First-principles data

| crystal | space group | case | theory | result |
|---|---|---|---|---|
| Sr2Au3Al4Sb | P-4m2 | neutral H interstitial, 30-atom cell | HSE06 | density of states within about 0.4 eV of the Fermi level 0.326 states/eV per atom |
| triclinic ordered CdS0.4Se0.4Te0.2 | P1 | Cu_i^0 center, 30 atoms per supercell, pure elements as reference | SevenNet-l3i5+D3(BJ) (machine-learned potential) | defect formation energy 0.93 eV |